DFT results

Ca3Al3N5 in P-1; DFT (r2SCAN); static permittivity 16.2
NdCoGe in P4/nmm, tetragonal; DFT (r2SCAN) (remark: 4f moments left out); net moment 0.00 μB/atom
orthorhombic perovskite CaCrO₃; DFT (r2SCAN); density 4.45 g/cm³; energy above competing phases 33 meV/atom; cohesive energy 5.50 eV/atom
Rb₂TiTeS₂ (110) surface in Cmcm, orthorhombic; r2SCAN+rVV10; surface energy 0.33 J/m2
NaAlP₂S₆ (101) surface in Fdd2, orthorhombic; DFT (r2SCAN) (remark: perhaps lowered by a distortion); surface energy 0.33 J/m2
TaAl₅ in P4/nmm, tetragonal; vdW-DF-cx; volume 16.0 Å³/atom
ScHf₅Si₄ in Amm2, orthorhombic; DFT (r2SCAN); density 9.61 g/cm³; energy above competing phases 29 meV/atom; cohesive energy 6.26 eV/atom; states at Fermi level 0.75 per eV per atom
LiLa₂Sn₆ in Cmm2, orthorhombic, spin-paired calculation; DFT (r2SCAN); volume 27.5 Å³/atom
SrSCl in C2/m, monoclinic; r2SCAN+U; energy of formation -2.14 eV/atom
Hg8In in C2/m; DFT (r2SCAN); width of the hyperbolic range of photon energy 0.00 eV; chroma C* 5; lightness L* 86; redness a* -1; yellowness b* -5; least plasma energy over polarisations 6.28 eV
Ac₅GeTe₄ in I4/m, tetragonal; DFT-PBEsol; density 8.00 g/cm³; energy above competing phases 6 meV/atom; states at Fermi level 0.49 per eV per atom
NdZnGa3 in I4mm, (100) surface; DFT (r2SCAN); surface energy 0.88 J/m2
La₂FeGaO₆ in P2₁/c, monoclinic; PBEsol+DMFT at 600 K with no U on the anions, paramagnetic, at long wavelengths; long-wave refractive index by DMFT 2.22
Nb₃Ga₂ in P4/mbm, tetragonal; DFT (r2SCAN); phonon-limited resistivity at 300 K along the best direction in r2SCAN 12.10 μΩ cm; ratio of the highest to the lowest resistivity by direction in r2SCAN 2.15; phonon-limited resistivity at 77 K by Ziman's formula in r2SCAN 2.55 μΩ cm; rise of the phonon-limited resistivity with temperature at 300 K in r2SCAN 0.371 % per K; Drude lifetime of the electrons at 300 K 18.8 fs; plasma energy in r2SCAN 3.72 eV
B20 RuGe (100) surface; DFT (r2SCAN); work function 4.60 eV
La₂Al₂Ge₃ in R3̄m, rhombohedral; DFT (r2SCAN); volume 24.8 Å³/atom